P2 Se6 Zn2 (C2/m) was studied in the study of doping limits (r2SCAN+rVV10, against HSE06's band edges), where its n-type doping limit below the conduction band minimum equals 1.14 eV and its p-type Fermi-level pinning energy above the valence-band maximum equals 0.03 eV.
Within the study of doping limits (r2SCAN, against HSE06's band edges), Ag1 Ga1 Se4 Zn2 (I-42m) is found to have an n-type doping limit below the conduction band minimum of 0.43 eV and a p-type Fermi-level pinning energy above the valence-band maximum of 0.39 eV.
Ag1 Cu2 S4 Sb1 (I-42m) was studied in the study of doping limits (r2SCAN, against HSE06's band edges), where its n-type doping limit below the conduction band minimum equals 0.03 eV, its p-type Fermi-level pinning energy above the valence-band maximum equals -0.72 eV and its lesser of the p-type doping limit above EV and the n-type doping limit below EC equals -0.72 eV.
Within the study of doping limits (r2SCAN, against HSE06's band edges), Sr5Ti2N6 (P-1) is found to have an n-type doping limit below the conduction band minimum of -0.62 eV.
CuAu-ordered GaAs0.5P0.5 was studied in the study of doping limits (r2SCAN+rVV10, against HSE06's band edges), where its n-type doping limit below the conduction band minimum equals -0.06 eV, its p-type Fermi-level pinning energy above the valence-band maximum equals -0.80 eV and its lesser of the p-type doping limit above EV and the n-type doping limit below EC equals -0.80 eV.
Within the study of doping limits (r2SCAN+rVV10, against HSE06's band edges), Hg2 Mg1 S1 Se2 (Cmc21) is found to have an n-type doping limit below the conduction band minimum of -0.45 eV, a p-type Fermi-level pinning energy above the valence-band maximum of 0.22 eV and a max(n-type doping limit below CBM, p-type doping limit above VBM) of 0.22 eV.
Within the study of doping limits (r2SCAN, against HSE06's band edges), BaCaGe (Pnma) is found to have an n-type doping limit below the conduction band minimum of -0.718 eV.
Ca1 Rb1 Sb1 (P4/nmm) was studied in the study of doping limits (r2SCAN, against HSE06's band edges), where its n-type doping limit below the conduction band minimum equals -0.533 eV and its p-type Fermi-level pinning energy above the valence-band maximum equals 0.22 eV.